Calculated properties

optB86b-vdW predicts that trigonal GaInNAs(11$\bar{2}$0) (P3m1) (film thickness 5.6 Å) has an electron affinity of 4.8 eV. RPBE gives Au substituting for Pt in Na2Pt (Cmcm) (under +1.5% of biaxial strain in the (10-10) plane, 1 in 8) (remark: doubtful: it includes the strain energy of another functional's geometry) a substitution energy of -0.9 eV. DFT-PBEsol predicts that orthorhombic Ni$_2$GeSi(010) (Pmc2$_1$) (film thickness 17.3 Å) (remark: doubtful: it includes the strain energy of another functional's geometry) has a surface energy σ of 2.2 J m⁻². DFT-PBEsol gives Lu substituting for V in Ca3VCAs2 (P-6m2) (1 in 4) an a of 3.799 Å, a unit-cell parameter c of 12.64 Å, a doped-site bond distance d$_{avg}$, averaged over the 3 nearest neighbours of 2.423 Å and a per-atom volume change ΔV/V$_0$ of 4.359 %. DFT-PBEsol gives tetragonal GdC$_2$ (remark: not the ground state) an electronic DOS in a window of about ±0.2 eV centered on the Fermi energy of 0.337 states/eV per atom, an average Fermi velocity of 6.799 10⁵ m/s, a spin polarization near the Fermi level of -29.72 % and a largest local magnetic moment (spin contribution) of 6.736 μB. DFT-PBE gives a 2D sheet of SnHfSe$_2$S$_2$ a ΔE$_f$ of -0.9 eV/atom. DFT-PBE predicts that tetragonal Li$_2$AgNaS$_2$ (P$\bar{4}$m2) has a mean atomic volume of 19 Å³ per atom. DFT (LDA) gives rhombohedral InNaSe$_2$(11$\bar{2}$0) (R$\bar{3}$m) (film thickness 5.9 Å) (remark: doubtful: it includes the strain energy of another functional's geometry) a surface energy σ of 0.6 J m⁻². DFT-r2SCAN predicts that carbon substituting for germanium (site 2 of 2) in monoclinic GeSi$_6$ (Cm) (substitution level 1/6) has a substitution energy of 1.1 eV. DFT (LDA) gives antimony substituting for silicon in orthorhombic SnTiSi$_2$O$_8$ (Immm) (substitution level 1/6) (remark: doubtful) a total spin magnetic moment of the cell of 0.328 μB and a largest local magnetic moment (spin contribution) of 0.150 μB. DFT (LDA) predicts that a neutral Se vacancy (site 4 of 4) in Ta3NbSe8 (P-6m2) (36-atom cell) has an electronic DOS in a window of about ±0.4 eV centered on the Fermi energy of 0.510 states/eV per atom. rev-vdW-DF2 gives a neutral vacant tungsten site in hexagonal WTaS$_4$ (P$\bar{6}$m2) (24-atom cell, μ$_i$ = μ$_i$(pure element)) an E$_{form}$ of 6.1 eV. DFT-HSE06 gives cubic Si(110) (Ia$\bar{3}$) (9.3-Å-thick slab passivated with hydrogen) a VBM depth below vacuum of 4.9 eV. PET-OMAD-S (machine-learned potential) predicts that gallium substituting for silicon (next to 2 Ni, 1 Pd and 4 Pt) in monoclinic Ni$_3$Pd$_2$Pt$_3$Si$_4$ (Pm) (substitution level 1/8) has a substitution energy of 0.6 eV. HSE06@PBE predicts that rhombohedral Ag$_2$ClBr(11$\bar{2}$0) (R$\bar{3}$m) (film thickness 6.1 Å) has a calculated E$_g$^dir of 2.244 eV. DFT-r2SCAN predicts that monoclinic TiHfO$_4$(001) (C2/m) (film thickness 7.2 Å) has a calculated electronic band gap of 3.3 eV. When TiHfO4 (orthorhombic, Pbcn) is measured, the optical gap is 3.42 eV (nanostructure, nanocrystalline sputtered film, allowed indirect transition, optical transmission).